Compound, Case, Theory, Remark, Result
InMe3 adsorbed on bare zinc-blende ZnS(110), "coverage 0.82 per nm², intact", ωB97M-V//r2SCAN+rVV10, the same calculation in r2SCAN+rVV10 missed its lab check, adsorption energy E_ads (negative = exothermic) -1.12 eV
Ru(hfac)2(CO)2 adsorbed on Ru(0001) precovered with 5.0 O per nm², "1.59 nm² cell, hfac: hexafluoroacetylacetonate", r2SCAN+rVV10//rev-vdW-DF2, the same calculation in rev-vdW-DF2 missed its lab check on clean surfaces, E_ads (negative if bound) -3.16 eV; ΔE_ads relative to the clean surface (positive = weaker adsorption) 1.29 eV
CH₃/Si-terminated NbSi₂(101̄2) with an I precoverage of 5.2 nm⁻², 1.53 nm² cell, RPBE//rev-vdW-DF2, the same calculation in rev-vdW-DF2 missed its lab check on clean surfaces, E_ads (negative if bound) -2.09 eV; ΔE_ads relative to the clean surface (positive = weaker adsorption) -0.06 eV
Mo(C₆H₆)₂ adsorbed on Mo(110) already carrying 1.1 C₆H₆ adsorbates per square nanometre, 1.75 nm² cell, RPBE//rev-vdW-DF2, the same calculation in rev-vdW-DF2 missed its lab check on clean surfaces, E_ads (negative if bound) 0.24 eV
Al(N(CH3)2)I2 adsorbed on Al/Cu-terminated θ-CuAl2(101), -, optB88-vdW//rev-vdW-DF2, the same calculation in rev-vdW-DF2 missed its lab check, "E_ads (negative if bound) -2.38 eV; ΔE_f (vs. Al(s), CH₄(g), NH₃(g), HI(g), H₂(g)) -2.97 eV"
"trifluoroacetylacetone (enol) adsorbed on Si(111), with one H on each top Si atom", "coverage 0.87 per nm², intact", HSE06-D3//r2SCAN+rVV10, "not checked against measurements; at best metastable, as a reacted form is lower in r2SCAN+rVV10", adsorption energy E_ads (negative = exothermic) -0.42 eV
CH3 adsorbed on Al/Ni-terminated NiAl(110) precovered with 2.4 acac per nm², "1.64 nm² cell, acac: acetylacetonate", r2SCAN+rVV10//rev-vdW-DF2, the same calculation in rev-vdW-DF2 missed its lab check on clean surfaces, E_ads (negative if bound) -1.62 eV
atomic I adsorbed on Ni/Si-terminated NiSi(111) precovered with 0.6 iPr-dad per nm², "1.54 nm² cell, iPr-dad: 1,4-diisopropyl-1,4-diazabutadiene", r2SCAN+rVV10//rev-vdW-DF2, the same calculation in rev-vdW-DF2 missed its lab check on clean surfaces, E_ads (negative if bound) -3.02 eV
"GaMe3 adsorbed on GaN(0001), with three F for every four top Ga atoms", "coverage 0.95 per nm², intact", RPBE-D3//r2SCAN+rVV10, "not checked against measurements; the slab has an unscreened polarization field; at best metastable, as a reacted form is lower in r2SCAN+rVV10; a bond of the surface opens", adsorption energy E_ads (negative = exothermic) -1.64 eV
IrF6 adsorbed on Ir(111) precovered with 5.8 CO per nm², 1.03 nm² cell, optB88-vdW//rev-vdW-DF2, the same calculation in rev-vdW-DF2 missed its lab check on clean surfaces, E_ads (negative if bound) -2.52 eV
N₂O adsorbed on the (111) face of rhodium with an existing adlayer of 1.9 EtCp/nm², 1.57 nm² cell, r2SCAN+rVV10//rev-vdW-DF2, the same calculation in rev-vdW-DF2 missed its lab check on clean surfaces; the slab's lower magnetic state isn't used, E_ads (negative if bound) -1.06 eV
N(CH₃)₃ adsorbed on RuAl(110) exposing both Al and Ru atoms, -, RPBE//rev-vdW-DF2, the same calculation in rev-vdW-DF2 missed its lab check, "E_ads (negative if bound) -0.13 eV; E_form (ref. CH₄(g), NH₃(g), H₂(g)) 3.03 eV"
SiH₃Cl adsorbate on the Si termination of Mo₃Si(110) with an existing PF₃ adlayer (3.7 PF₃ nm⁻²), 1.35 nm² cell, optB88-vdW//rev-vdW-DF2, "the same calculation in rev-vdW-DF2 missed its lab check on clean surfaces; the layer rearranges into a higher form than its reference, and a lower one may exist", E_ads (negative if bound) -0.81 eV; ΔE_ads relative to the clean surface (positive = weaker adsorption) 0.62 eV
SiH3Cl adsorbed on Co/Si-terminated CoSi(100) precovered with 0.6 iPr-dad per nm², "1.56 nm² cell, iPr-dad: 1,4-diisopropyl-1,4-diazabutadiene", optB88-vdW//rev-vdW-DF2, the same calculation in rev-vdW-DF2 missed its lab check on clean surfaces; it may split as it lands, E_ads (negative if bound) -1.69 eV
WF₆/α-quartz SiO₂(0001) (9.7 F nm⁻²), "coverage 0.70 per nm², intact", rev-vdW-DF2//r2SCAN+rVV10, not checked against measurements, adsorption energy E_ads (negative = exothermic) -0.18 eV
Co(EtCp)2 adsorbed on Si-terminated CoSi2(111) precovered with 8.1 H per nm², 1.49 nm² cell, r2SCAN+rVV10//rev-vdW-DF2, the same calculation in rev-vdW-DF2 missed its lab check on clean surfaces; the layer has a lower arrangement that the search missed, E_ads (negative if bound) -1.37 eV